First-principles data

Formula	Symmetry	Case	Theory	Result	observed
Pb<sub>3</sub>S<sub>2</sub>Br<sub>2</sub>	C2/m	-	DFT (r2SCAN)	mean separation ⟨d⟩ between bromine and its 4 closest neighbors 3.204 Å	-
Al<sub>4</sub>SeS<sub>3</sub>	Cm	on the lattice of Ga4SeS3	HSE06+D3(BJ)	calculated band gap 1.72 eV	-
Sr<sub>3</sub>Ca<sub>5</sub>N<sub>4</sub>F<sub>4</sub>	Cm	-	PET-MAD-S 1.6 (machine-learned potential)	v<sub>t</sub> (polycrystal) 3.384 km s⁻¹; Debye characteristic temperature from elastic data 435.2 K	-
Ti2W3C2N3	P-6m2	-	SCAN	atomic volume 10.2 A^3/atom	-
ZrTiNbAu	P4mm	-	hybrid DFT (HSE06)	E<sub>f</sub> -0.23 eV/atom	-
rhombohedral BeHgZn₂S₄	R3m, no. 160	+1.5% uniaxial strain along [1-100]	DFT-PBEsol	wavenumber of the lowest-lying optical phonon at the Brillouin zone centre (negative if imaginary) 29.12 cm^-1	-
MgVO<sub>3</sub>	Cmcm	-	revTPSS	maximum atom-resolved spin moment 0.975 μ_B	-
Ti<sub>6</sub>GaO	R-3	-	DFT (r2SCAN)	electron-phonon resistivity at 300 K 93.5 μΩ cm	-
Zr2RuSi2	Immm	+0.5% uniaxial strain along [001]	hybrid DFT (HSE06)	electronic DOS in a window of about ±0.2 eV centered on the Fermi energy 0.426 states/eV per atom; strain energy E<sub>s</sub> 0.366 meV per atom; longitudinal stress in uniaxial tension (+) or compression (−) 1.478 GPa	-
V<sub>2</sub>IrC	R3m	-	hybrid DFT (HSE06)	E<sub>f</sub> -0.68 eV/atom	-
ZrSe<sub>2</sub>	R-3m	at 1 GPa	r²SCAN+D3(BJ)	unit-cell parameter a 3.770 Å; lattice constant c 18.59 Å; density 5.425 g/cm³; avg. NN distance r<sub>NN</sub> 2.682 Å; shortest Zr–neighbor distance in the first coordination shell 2.682 Å; longest center-to-vertex distance in the Zr coordination polyhedron 2.682 Å	ZrSe2 (P-3m1) at ambient pressure: density = 5.47 g/cm³
La<sub>6</sub>As<sub>3</sub>P	Cm	+1.5% uniaxial strain along [100]	SevenNet-0 (machine-learned potential)	strain energy E<sub>s</sub> 0.670 meV per atom; longitudinal stress in uniaxial tension (+) or compression (−) 0.459 GPa	-